- Ag3MnF8 (R-3): HSE06 theoretical bandgap 0.00 eV
- CdCrF5 (cadmium chromium fluoride) (C2/c, no. 15): r²SCAN+U theoretical bandgap 3.35 eV
- RbAuC2 (rubidium gold carbide) (P4/mmm, no. 123): HSE06 theoretical bandgap 2.97 eV
- Cl10K4OOs2 (I4/mmm, no. 139): HSE06 theoretical bandgap 1.72 eV
- BaCdCoF6 (barium cadmium cobalt fluoride) (P-31c, no. 163): HSE06 theoretical bandgap 4.31 eV
- Ba3Pt4Ge4 (Immm): r2SCAN theoretical bandgap 0.00 eV
- Cs4BrClF2 (P2/m): r²SCAN+rVV10 theoretical bandgap 5.16 eV
- Mg3HgO4 (magnesium mercury oxide) (Pmn2_1, no. 31): HSE06 theoretical bandgap 2.57 eV
- Cl5Cs2OPa (I4mm, no. 107): HSE06 theoretical bandgap 5.26 eV
- C14H12N4O5 (P-1, no. 2): HSE06 theoretical bandgap 2.31 eV
- RaYCuFeO5 (P4mm): HSE06 theoretical bandgap 2.63 eV
- C4H4CuN2O4Re (P2_1/c, no. 14): HSE06 theoretical bandgap 2.30 eV
- RaCaOsO6 (radium calcium osmium oxide) (P312, no. 149): r2SCAN theoretical bandgap 1.49 eV
- Ba2TeS4 (P21/m): r²SCAN+rVV10 theoretical bandgap 1.73 eV
- YMn4Am3O12 (yttrium manganese americium oxide) (Pm, no. 6): r²SCAN+U theoretical bandgap 0.00 eV
- Na4CrV3O8 (sodium chromium vanadium oxide) (C2/m, no. 12): HSE06 theoretical bandgap 2.49 eV
- RbNpBr6 (rubidium neptunium bromide) (C2/m, no. 12): HSE06 theoretical bandgap 1.44 eV
- H8N2S5 (P2_1/c, no. 14): HSE06 theoretical bandgap 3.16 eV
- N2O11Sr2Ti6 (Cm, no. 8): HSE06 theoretical bandgap 3.11 eV
- C14H10N4 (P21/c): HSE06 theoretical bandgap 5.12 eV
- Rb2Hg2IrO6 (rubidium mercury iridium oxide) (P-1, no. 2): HSE06 theoretical bandgap 1.93 eV
- Sc4Ta2Sn3C3 (scandium tantalum tin carbide) (C2/c, no. 15): r2SCAN theoretical bandgap 0.00 eV
- NaAg2PuCl6 (sodium silver plutonium chloride) (R-3, no. 148): HSE06 theoretical bandgap 3.54 eV
- intermetallic Ca2Pt9Al16 (Immm, no. 71): r2SCAN theoretical bandgap 0.00 eV
- MnTi6S12 (manganese titanium sulfide) (C2/m, no. 12): HSE06 theoretical bandgap 0.00 eV
- Rb5NaAs2 (P63/mmc): HSE06 theoretical bandgap 0.41 eV
- B2K3NaO6 (P-3m1, no. 164): HSE06 theoretical bandgap 1.90 eV
- intermetallic HfZrIrPd (F-43m, no. 216): r2SCAN theoretical bandgap 0.00 eV
- KBaCuH4 (potassium barium copper hydride) (P2_1/m, no. 11): r2SCAN theoretical bandgap 2.34 eV
- SrPd4BiAs2 (strontium palladium bismuth arsenide) (P4/mmm, no. 123): r2SCAN theoretical bandgap 0.00 eV
- CaRh2O4 (calcium rhodium oxide) (Pnma, no. 62): HSE06 theoretical bandgap 2.75 eV
- intermetallic LaNb2Fe9 (R-3m, no. 166): r2SCAN theoretical bandgap 0.00 eV